| Formula | Case | Functional | Remark | Result |
|---|---|---|---|---|
| Ar segregated at the Σ3 (111)[1-10] symmetric tilt grain boundary in fcc Cu | solute coverage of one atom per 0.66 nm² | r²SCAN | not checked against measurements | free-surface segregation energy from a substitutional site in bulk Cu (negative if bound) (solute left where the cleavage finds it) -5.17 eV |
| Ca at the coincidence interface of Cu(111) with β-Si3N4(0001) | one solute atom per 0.50 nm², matched at 9:1 surface cells, rotated by 0°, Si3N4 strained by -0.3% and -0.3% | r²SCAN | not checked against measurements; an idealized interface, with no sites tried inside the Si3N4; the conductor would break within itself first; the fracture surfaces are metastable; includes a transfer of charge that parted faces wouldn't have | free-surface segregation energy from a substitutional site in bulk Cu (negative if bound) (solute on the Si3N4 fracture surface) -4.44 eV |
| Cu(111)/Si-terminated 3C-SiC(111) coincidence interface containing Pt | one solute per 0.72 nm² of interface, lattice-matched at 13:9 surface cells with a 13.9° twist, mismatch strain of -1.4% and -1.4% taken up by SiC | r²SCAN | not checked against measurements; an idealized interface, with no sites tried inside the SiC; the conductor would break within itself first; includes a transfer of charge that parted faces wouldn't have | free-surface segregation energy from a substitutional site in bulk Cu (negative if bound) (solute on the SiC fracture surface) -0.64 eV |